Computed values

gaseous Li(OAc), name: (acetato)lithium | B2GP-PLYP-D3(BJ)//ωB97X-D3(BJ) (remark: not checked against measurements) | first vertical ionization energy 10.20 eV | adiabatic ionization energy 9.10 eV
gaseous Si(tBu)Cl3, name: (tert-butyl)trichlorosilane | B2GP-PLYP-D3(BJ)//ωB97X-D3(BJ) (remark: not checked against measurements) | first vertical ionization energy 10.39 eV | adiabatic ionization energy 9.45 eV | anion vertical detachment energy 2.23 eV
gaseous nBu, name: butyl radical | r2SCAN-D4//ωB97X-D3(BJ) (remark: not checked against measurements) | first vertical ionization energy 8.42 eV | adiabatic ionization energy (rearranged cation) 7.10 eV
gaseous CH2CHO, name: vinoxy radical | B2GP-PLYP-D3(BJ)//ωB97X-D3(BJ) (remark: not checked against measurements) | first vertical ionization energy 10.24 eV | adiabatic ionization energy (rearranged cation) 9.08 eV | E(neutral) − E(anion) with both at the neutral equilibrium geometry 1.64 eV | anion vertical detachment energy 1.96 eV
gaseous AlH2(hmds), name: (bis(trimethylsilyl)amido)dihydridoaluminium | ωB97M-V//ωB97X-D3(BJ) | first vertical ionization energy 8.88 eV
gaseous BH(NMe2), name: (dimethylamido)hydridoboron | PBE0-D3(BJ)//ωB97X-D3(BJ) (remark: not checked against measurements) | first vertical ionization energy 7.65 eV | adiabatic ionization energy 6.49 eV
gaseous Zr(NH2)3, name: triamidozirconium | PBE0-D3(BJ)//ωB97X-D3(BJ) (remark: not checked against measurements) | first vertical ionization energy 5.81 eV | adiabatic ionization energy 5.72 eV | adiabatic electron affinity 0.03 eV | anion vertical detachment energy 0.23 eV
gaseous SeO2Br, name: bromodioxoselenium | ωB97M-V//ωB97X-D3(BJ) (remark: not checked against measurements; spin-contaminated) | first vertical ionization energy 10.97 eV
gaseous Se(OEt), name: ethoxoselenium | CCSD(T)//ωB97X-D3(BJ) (remark: not checked against measurements) | first vertical ionization energy 8.75 eV | adiabatic ionization energy 8.57 eV | E(neutral) − E(anion) with both at the neutral equilibrium geometry 1.59 eV | adiabatic electron affinity 1.87 eV | anion vertical detachment energy 1.97 eV
gaseous CHF2OCH3, name: difluoromethyl methyl ether | r2SCAN-D4//ωB97X-D3(BJ) (remark: this method's mean absolute error is over its lab check's limit) | first vertical ionization energy 11.38 eV
gaseous Pt(MeCp)Me3, name: trimethyl(methylcyclopentadienyl)platinum | B2GP-PLYP-D3(BJ)//ωB97X-D3(BJ) (remark: not checked against measurements) | first vertical ionization energy 7.85 eV | adiabatic ionization energy 7.46 eV | adiabatic electron affinity (rearranged anion) 0.08 eV | anion vertical detachment energy (after anion rearrangement) 2.68 eV
gaseous CF2ClI, name: chlorodifluoroiodomethane | ωB97M-V//ωB97X-D3(BJ) | first vertical ionization energy 10.17 eV | adiabatic ionization energy 10.03 eV
gaseous BH(OMe), name: hydrido(methoxo)boron | B2GP-PLYP-D3(BJ)//ωB97X-D3(BJ) (remark: not checked against measurements) | first vertical ionization energy 7.92 eV | adiabatic ionization energy 6.27 eV | adiabatic electron affinity -0.02 eV | anion vertical detachment energy 0.25 eV
gaseous ZnMe2(OMe2), name: (dimethyl ether)dimethylzinc | B2GP-PLYP-D3(BJ)//ωB97X-D3(BJ) (remark: not checked against measurements) | first vertical ionization energy 8.71 eV | adiabatic ionization energy 7.84 eV
gaseous Co(NH2)(chd), name: amido(1,3-cyclohexadiene)cobalt | B2GP-PLYP-D3(BJ)//ωB97X-D3(BJ) (remark: not checked against measurements; a ground state's spin is unsure; spin-contaminated) | first vertical ionization energy 6.90 eV | adiabatic ionization energy 6.32 eV | E(neutral) − E(anion) with both at the neutral equilibrium geometry 0.77 eV | adiabatic electron affinity 0.65 eV
gaseous IF2, name: iodine difluoride | B2GP-PLYP-D3(BJ)//ωB97X-D3(BJ) (remark: not checked against measurements) | first vertical ionization energy 11.03 eV | adiabatic ionization energy 9.91 eV | E(neutral) − E(anion) with both at the neutral equilibrium geometry 3.41 eV | adiabatic electron affinity 4.02 eV | anion vertical detachment energy 4.12 eV